Within DFT (PBE), Sb2BiBrI2 (100) (P2_1, monoclinic) (8.7 Å film) is found to have an IP of 5.40 eV.